First-principles data

Compound	Symmetry	System	experiment	Method	Remark	Result
Mg₄La₂RhAg intermetallic	Amm2, orthorhombic	Y_La (13-fold site), 1 in 8	-	BLYP	-	D(E) averaged from about 0.4 eV below to about 0.4 eV above EF 0.627 states/eV per atom
MoWS₂Te₂	R3m, rhombohedral	N_S (next to 3 Mo), 1 in 8	-	LDA	doubtful: it includes the strain energy of another functional's geometry	ΔE_sub 1.46 eV
Ca2MgPAs	Cmc21	-	-	TASK	-	conduction-band effective mass 0.41 m_0
SrSnS₂ (strontium tin sulfide)	Pmc2₁, orthorhombic	O_S (next to 4 Sn and 2 Sr), 1 in 16	-	PBEsol	-	theoretical HOMO-LUMO gap 0.000 eV
karrooite (MgTi2O5)	Cmcm	Ir substituting for Ti, 1 in 12	undoped MgTi2O5 (pseudobrookite, Cmcm): band gap = 3.4 eV	HSE06	-	theoretical largest gap near EF 2.087 eV; theoretical HOMO-LUMO gap 2.087 eV; M_tot per cell 1 Bohr magnetons; maximum spin magnetic moment on a single atom 0.547 Bohr magnetons
Nb4N5	I4/m	Hf substituting for Nb, 25% Hf	-	r2SCAN	-	a 7.005 Å; lattice parameter c 4.262 Å; doped-site bond distance d_avg, averaged over the 6 nearest neighbours 2.174 Å; lattice volume change on a per-atom basis 3.250 %
VW2Si6	C222	(001) surface, 12.9 Å film	-	r2SCAN	-	D(E) averaged from about 0.2 eV below to about 0.2 eV above EF 0.418 states/eV per atom
Sr₃TiAl₂O₉ (strontium titanium aluminum oxide)	P-3m1, trigonal	Va_Sr[0] (site 2 of 2), 45-atom cell, from the pure elements	-	r2SCAN+rVV10	doubtful: it includes the strain energy of another functional's geometry	E_form 10.44 eV
lithium indium diphosphate (LiInP₂O₇)	P2₁, monoclinic	Mg_Li, 1 in 6	-	PBEsol+D3(BJ)	-	M_tot per cell 1 Bohr magnetons; maximum spin magnetic moment on a single atom 0.468 Bohr magnetons
La₄CoBi₂ intermetallic	Cmmm, orthorhombic	-	-	AM05	-	D(E) averaged from about 0.4 eV below to about 0.4 eV above EF 0.709 states/eV per atom
Bi₂Se₂ClI	P3m1, trigonal	Ge_Bi (6-fold site), 1 in 8	-	r2SCAN+D3(BJ)	-	a 4.135 Å; lattice parameter c 12.90 Å; doped-site bond distance d_avg, averaged over the 6 nearest neighbours 2.873 Å; lattice volume change on a per-atom basis -1.231 %
ScMn₂C₂ (scandium manganese carbide)	Fddd, orthorhombic	-	-	SG4	-	volume 10.4 Å³ per atom